Computed values

According to LDA, ordered Sc₀.₂₅Ga₀.₅Al₀.₂₅N in P4̄2m has an electron band mass of 0.28 m_0.
At the rev-vdW-DF2 level, CdSnS₂ in P4̄m2 (remark: doubtful) shows an electron band mass of 0.36 m_0.
According to PBE+D3, ordered AlP₀.₅Sb₀.₅ in P4̄m2 (at 2 GPa) (remark: doubtful) has an electron band mass of 0.22 m_0.
At the LDA level, cubic CdTe (+1% biaxial strain in the (001) plane) shows an electron band mass of 0.05 m_0. Experiment gives unstrained CdTe (zincblende, F-43m) an electron mass of 0.096 m_e (298 K).
According to rev-vdW-DF2, ZrSiC₂ in R3m has an electron band mass of 0.48 m_0.
According to PBE, Ca₂ZnN₂ in I4/mmm has an electron band mass of 1.28 m_0.
At the TPSS level, CaF2 in Fm-3m (-1% biaxial strain in the (001) plane) shows an electron band mass of 0.56 m_0.
At the GLLB-SC level, stishovite (SiO₂) in P4₂/mnm (-2.4% uniaxial strain along [110]) shows an electron band mass of 0.46 m_0. In experiments on SiO2 (amorphous), the electron mass is 0.5 m_e (film, tunnelling effective mass, thermally grown thin oxide, Fowler-Nordheim tunnelling).
At the PBE level, antifluorite Li2Se in Fm-3m (+0.8% uniaxial strain along [001]) (remark: doubtful) shows an electron band mass of 0.38 m_0.
At the PBE level, YScInN₃ in I4mm shows an electron band mass of 0.30 m_0.
At the PBE level, antifluorite Li2Te in Fm-3m (+2.4% uniaxial strain along [111], other dimensions held) shows an electron band mass of 0.37 m_0.
According to PBEsol, half-Heusler TiIrSb in F4̄3m has an electron band mass of 0.63 m_0.
According to PBE, β-SiC (+3% biaxial strain in the (110) plane) has an electron band mass of 0.30 m_0. When unstrained SiC (zincblende, F-43m) is measured, the electron mass is 0.31 m_e.
At the PBEsol level, cubic perovskite KMgH₃ (-2.25% uniaxial strain along [111], other dimensions held) shows an electron band mass of 0.35 m_0.
At the PBEsol level, ordered In₀.₅Al₀.₅P in P3m1 (-4.5% biaxial strain in the (0001) plane, other dimensions held) shows an electron band mass of 0.33 m_0.
According to PBEsol, Ga₂AlP₂Sb in I4̄m2 (on the lattice of Ga2AlP2As) has an electron band mass of 0.16 m_0.
According to revTPSS, Ga2AlP2As in I-4m2 (remark: doubtful) has an electron band mass of 0.34 m_0.
At the r²SCAN+D3(BJ) level, cubic K₃Sb shows an electron band mass of 0.16 m_0.
According to PBEsol, B3 AlSb (+2.25% uniaxial strain along [111]) (remark: doubtful) has an electron band mass of 0.37 m_0. In the lab, unstrained AlSb (zincblende, F-43m) shows an electron mass of 0.39 m_e (X minimum).
According to MS2, MgZn₂S₃ in I4̄m2 has an electron band mass of 0.22 m_0.
At the GFN1-xTB (tight binding) level, BN in F4̄3m (at 2 GPa) shows an electron band mass of 0.92 m_0.
At the PBEsol level, B6O in R-3m (-1% biaxial strain in the (0001) plane) shows an electron band mass of 0.33 m_0.
According to LAK, rock-salt SrS in Fm-3m has an electron band mass of 0.44 m_0.
At the optB86b-vdW level, B₂AlN₃ in I4̄m2 shows an electron band mass of 0.44 m_0.
According to r2SCAN, zinc-blende AlAs in F-43m has an electron band mass of 0.31 m_0. Experiment gives it an electron mass of 0.35 m_e (zincblende, X minimum).
At the PBEsol level, Pb₃CdTe₄ in R3̄m (remark: doubtful: the gap is so narrow that the bands may be inverted) shows an electron band mass of 0.13 m_0.
At the PBE level, KLi3Br4 in Pm-3m shows an electron band mass of 0.38 m_0.
According to PBEsol, NbFeSb half-Heusler has an electron band mass of 0.30 m_0.
According to LDA, SrMg₂N₂ in P3̄m1 (+1.6% biaxial strain in the (0001) plane) (remark: doubtful) has an electron band mass of 0.51 m_0.
At the LDA level, Pb2CdS3 in P-3m1 shows an electron band mass of 0.26 m_0.
According to r2SCAN, rock-salt CaS in Fm-3m has an electron band mass of 0.41 m_0.
According to r2SCAN, InGa₂P₃ in I4̄m2 has an electron band mass of 0.15 m_0.